Calculated properties

HSE12s predicts that LaYP2 in P4/mmm has a calculated energy band gap of 0.00 eV. CAM-B3LYP+SOC predicts that ordered Ba₀.₅Sr₀.₅CaSn in Pmn2₁, No. 31 has a calculated energy band gap of 2.92 eV. DFT-HSE06 predicts that In₄AlGaP₄Sb₂ in P1, No. 1 (on the lattice of In4AlGaAs4Sb2) has a calculated energy band gap of 0.44 eV. DD-r2SCANH gives Bi₄O₄TeS in Cmmm, No. 65 a calculated energy band gap of 1.00 eV. DFT-HSE06 predicts that Rb₂CdZrO₄ in I-4, No. 82 has a calculated energy band gap of 4.22 eV. B3PW91 predicts that MgSiP2O8 in C2/m has a calculated energy band gap of 7.20 eV. DFT-HSE06 gives HfPdPb in F-43m, No. 216 a calculated energy band gap of 0.46 eV. HSEsol gives Nb₄Mo in I4/m, No. 87 (+1% biaxial strain in the (001) plane) a calculated energy band gap of 0.00 eV. PBEsol+SOC gives V₂SnWS₈ in Pmm2, No. 25 a calculated energy band gap of 0.00 eV. DD-r2SCANH predicts that RbLi₂InBr₅Cl in P1, No. 1 (at 4 GPa) has a calculated energy band gap of 5.90 eV. DFT-PBEsol gives PtSn₂S₅Se in P3m1, No. 156 (remark: doubtful: the gap is so narrow that the bands may be crossed or inverted) a calculated energy band gap of 0.14 eV. DFT (LDA) gives NbMo3 in P42/mmc a calculated energy band gap of 0.00 eV. DFT-r2SCAN predicts that MgLa₂FeO₆ in R-3, No. 148 has a calculated energy band gap of 0.00 eV. M06 predicts that LiNbO3-type magnesium metasilicate (at 1.5 GPa) has a calculated energy band gap of 8.55 eV. In the lab, MgSiO3 (enstatite, Pbca) at ambient pressure shows a band gap of 8.8 eV (300 K, normal-incidence specular reflectance). MS2 predicts that MgCd4Te5 in I-4m2 has a calculated energy band gap of 1.33 eV. DFT-HSE06 predicts that Cd₃TeS₂ in C2, No. 5 (remark: doubtful) has a calculated energy band gap of 1.22 eV. WC gives La₄Sc in R-3m, No. 166 a calculated energy band gap of 0.00 eV. DFT-PBEsol predicts that InGa5Sb6 in R3 (+2% biaxial strain in the (0001) plane) has a calculated energy band gap of 0.00 eV. DFT-PBEsol predicts that BaCu₂S₂ in P-3m1, No. 164 has a calculated energy band gap of 0.79 eV. When BaCu2S2 (α, Pnma) is measured, the band gap is 2.3 eV. LAK gives Mg₂RhAl₃ in R-3m, No. 166 a calculated energy band gap of 0.00 eV. HSE12s gives La2NiPd in P4/mmm a calculated energy band gap of 0.00 eV. DFT-HSE06 predicts that MnP-type palladium monosilicide in Pnma, No. 62 (-3.6% biaxial strain in the (100) plane, other dimensions held) has a calculated energy band gap of 0.00 eV. Experiment gives unstrained PdSi (B31, Pnma) a band gap of 0 eV (a metal, no gap). DFT-HSE06 predicts that SrMg2H6 in P4/mmm (at 8 GPa) has a calculated energy band gap of 3.69 eV. r2SCAN0 gives CsMg₂Cd₂P₃ in R-3m, No. 166 a calculated energy band gap of 2.16 eV. DFT-HSE06 predicts that CaCdZnTe2Se in C2 has a calculated energy band gap of 2.00 eV. DFT-HSE06 gives ZrTiOSe in P-6m2 a calculated energy band gap of 0.00 eV. DFT-r2SCAN predicts that wurtzite beryllium oxide in P6₃mc, No. 186 (-1.5% uniaxial strain along [0001]) has a calculated energy band gap of 8.57 eV. Measurements on unstrained BeO (wurtzite, P63mc) find a band gap of 10.59 eV. DFT-r2SCAN predicts that Na₂TlInBr₄ in P2/m, No. 10 (+1.5% uniaxial strain along [100]) has a calculated energy band gap of 2.75 eV. vdW-DF3-opt1 predicts that indium in I4/mmm, No. 139 has a calculated energy band gap of 0.00 eV. Measurements on it find a band gap of 0 eV (a metal, no gap). mBEEF gives NbMoGe₂ in P3m1, No. 156 a calculated energy band gap of 0.00 eV. DFT-HSE06 predicts that Na2SnTeO6 in R3 (+1% uniaxial strain along [0001]) has a calculated energy band gap of 4.44 eV. RS-DDH predicts that ordered BeBr₁.₅I₀.₂₅Cl₀.₂₅ in P1, No. 1 has a calculated energy band gap of 7.61 eV.